Computed values

Q: What does r2SCAN meta-GGA give for La substituting for Sr in SrPt3P (space group C2/m) (1 in 6) (remark: doubtful: the cells may differ in a second way, such as a distortion that only some of them made, so their differences needn't come from the stated change)?
A: The mean distance from the doped site to its 16 nearest neighbours is 3.253 Å and the change in volume per atom is 0.445 %.